Computed values

According to r²SCAN with spin–orbit coupling, AgLi₂Na₃Cl₆ [C2/m] has a valence spin splitting of 0.00 meV, a valence spin splitting coefficient α of 0.00 eV Å, a conduction spin splitting of 0.00 meV and a conduction spin splitting coefficient α of 0.00 eV Å.